Computed values

Ba2AgCu2 (No. 166) by PET-MAD-S 1.6 (machine-learned potential) => formation energy from the elements -0.04 eV/atom
ordered BaZr0.5Ti0.5S3 (No. 225) by BLYP => formation energy from the elements -1.77 eV/atom